Simulation summary

r2SCAN+rVV10 gives the reaction MoO2Cl2 → MoO2Cl* + Cl* at a full inhibitor layer of butanethiol (bound by BuSH → C4H9S* + ½ H2; 7.0 per nm²) on Rh (111), bare (0.99 nm² cell) (remark: an inhibitor lifts off the surface, over an unknown barrier; an unconfirmed saddle; includes a rearrangement of the surface; r2SCAN+rVV10's magnetism here may be an artefact; the inhibitors move aside, over an unknown barrier) a transition-state Bader charge of the reacting Rh atom of 0.13 e, a transition-state Bader charge of the reacting Mo atom of 2.37 e and a transition-state Bader charge of the reacting Cl atom of -0.75 e.